{"compound": "Al(CH3)2_ads + MoO2Cl2_ads → Al(CH3)2Cl_ads + MoO2Cl_ads over Mo(111)", "method": "harmonic transition-state theory on RPBE//rev-vdW-DF2", "log10 of the reverse rate constant in s⁻¹ at 300 °C, per site at unit coverages": 5.2}
{"compound": "the reaction CCHCHCHC(C)CHC* → CCHC(C)CHCHCC* + H* on Ru(0001) precovered with 3.9 O per nm²", "system": "1.02 nm² cell", "method": "harmonic transition-state theory on r2SCAN+rVV10//rev-vdW-DF2", "remark": "the same calculation in rev-vdW-DF2 missed its lab check on clean surfaces' barriers; the layer rearranges into a higher form than its reference, and a lower one may exist", "log10 of the reverse rate constant in s⁻¹ at 300 °C, per site at unit coverages": 6.5}
{"compound": "formation of Br* and Si* from SiBr* on Si-terminated TiSi2(111) (Strukturbericht C54)", "method": "harmonic transition-state theory on r2SCAN+rVV10//rev-vdW-DF2", "remark": "the same calculation in rev-vdW-DF2 missed its lab check on barriers; the surface itself rearranges", "log10 of the reverse rate constant in s⁻¹ at 300 °C, per site at unit coverages": 8.6}
{"compound": "MoO2I* → MoO2* + I* on the Si-terminated (10-11) surface of hexagonal MoSi2", "method": "harmonic transition-state theory on rev-vdW-DF2", "remark": "this method missed its lab check on barriers; the surface itself rearranges; the barrier may be too low, as DFT didn't follow the whole path", "log10 of the reverse rate constant in s⁻¹ at 300 °C, per site at unit coverages": 4.8}